Compound & System & Functional & Remark & Result \\
\hline
4H-SiC with an a-Zr$_{0.9}$Ti$_{0.1}$O$_2$ overlayer & - & r²SCAN with hybrid band edges & a learned potential made the glass & hole barrier 2.034 eV \\
B substituting for Ge or Si at the interface between Si$_{0.5}$Ge$_{0.5}$ and the Ge(001) substrate & 0.78×10¹⁴ cm⁻² & r2SCAN & the alloy is an ordered stand-in & segregation energy (from the interior of Ge) 0.02 eV; segregation energy (from the interior of Si0.5Ge0.5) -0.13 eV \\
NbC(001) with a TiN(001) overlayer & - & r²SCAN+rVV10 & - & work of separation 1.29 J/m²; work of adhesion (at most twice the metal's surface energy) 1.29 J/m²; contact angle 106 degrees; spacing 2.48 Å \\
tetragonal NbO$_2$(100) on a hexagonal Al$_5$C$_3$N(0001) substrate & - & r²SCAN+rVV10 with HSE06 band edges & - & valence offset (film less substrate) -0.52 eV; conduction offset (film less substrate) -1.30 eV \\
crystalline W$_3$TiN$_4$ on an a-Al$_2$O$_3$ substrate, interfacial oxygen 7 nm⁻² & - & r2SCAN & a learned potential made the glass & work function of the parted electrode 6.060 eV \\
CuAu-type NbIr(110) with a TiSi$_2$(010) (Cmcm) overlayer & - & r²SCAN+rVV10 & - & work of separation 4.73 J/m²; shortest distance across 2.35 Å; contact potential -0.38 eV \\
Mo$_2$B(101) with a Pd(111) overlayer & - & r²SCAN+rVV10 & - & work of separation 4.52 J/m²; work of adhesion (at most twice the metal's surface energy) 3.78 J/m²; contact angle 0 degrees; spacing 1.92 Å \\
orthorhombic MgTi$_2$O$_5$(110) with a CuAu-I-type MnPt(101) overlayer & - & r²SCAN+rVV10 & - & shortest distance across 1.99 Å; interface dipole 1.11 eV \\
ZrBi contact to GaN(0001) & - & r2SCAN & - & interface energy 1.19 J/m² \\
P-3m1 Ge2Sb2Te5(0001) on I41/amd YVO4(100) & - & r²SCAN+rVV10 with HSE06 band edges & - & valence offset (film less substrate) 3.87 eV; conduction offset (film less substrate) -0.25 eV \\
amorphous Sr0.7Hf0.3O1.3 on InGaSb2 & - & r²SCAN with hybrid band edges & a learned potential made the glass; this method failed its lab check & electron barrier 2.58 eV; hole barrier 2.623 eV \\
cubic ZrN(100) with a cubic NbC(100) overlayer & - & r²SCAN+rVV10 & - & work of separation 3.75 J/m²; shortest distance across 2.23 Å; contact potential 1.60 eV \\
L12 VRh$_3$(110)/monoclinic La$_2$Si$_2$O$_7$(011) stack & - & r²SCAN+rVV10 with HSE06 band edges & this method failed a lab check: a barrier's change between two metals on one substrate & electron barrier 3.11 eV; hole barrier 3.83 eV \\
orthorhombic Sr$_3$As$_4$(010) on a cubic SrTiO$_3$(110) substrate & - & r²SCAN+rVV10 with HSE06 band edges & - & valence offset (film less substrate) 3.00 eV; conduction offset (film less substrate) 0.80 eV \\
Hf3Zr on amorphous HfSiO4 & - & r2SCAN & a learned potential made the glass; this method failed a lab check: effective work function on HfO₂ & effective work function 4.100 eV \\
tetragonal AlInP$_2$(112) [zincblende (110)] on a monoclinic SrNb$_2$O$_6$(010) substrate & - & r²SCAN+rVV10 with HSE06 band edges & - & valence offset (film less substrate) 3.13 eV; conduction offset (film less substrate) 0.80 eV \\
P4/nmm LaSF(001) on Cmcm Ta3N5(001) & - & r²SCAN+rVV10 with HSE06 band edges & - & valence offset (film less substrate) -1.37 eV; conduction offset (film less substrate) -1.25 eV \\
PdZn on diamond(111) & - & r²SCAN with HSE06 band edges & this method failed its lab check & electron barrier 4.10 eV; hole barrier 1.20 eV \\
SrZr0.5Ti0.5O3/CaZr0.75Ti0.25O3 on SrTiO3(001) & - & a dielectric-dependent hybrid + spin-orbit coupling & - & hole barrier from the first layer into the second 0.166 eV; theoretical first layer's gap 4.705 eV; theoretical second layer's gap 5.051 eV \\
TaRh$_3$ contact to ZnO(0001) & - & r2SCAN & - & interface energy 1.09 J/m² \\
Pca21 HfO2(110) on Fm-3m Ag(110) & - & r²SCAN+rVV10 & this method missed its lab check & static permittivity of the film along the normal 20.9 \\
tetragonal BPO$_4$(100) on an anti-K2NiF4-type Ca$_4$P$_2$O(001) substrate & - & r²SCAN+rVV10 with HSE06 band edges & - & valence offset (film less substrate) -8.07 eV; conduction offset (film less substrate) -0.47 eV \\
ErS contact to Si(110) & - & r2SCAN & - & interface energy 0.74 J/m² \\
K(110) on HfO2(−111) (baddeleyite structure) & - & r²SCAN+rVV10 & this method failed a lab check: a work of adhesion's change between two substrates & work of separation 0.49 J/m²; work of adhesion (at most twice the metal's surface energy) 0.26 J/m²; contact angle 0 degrees \\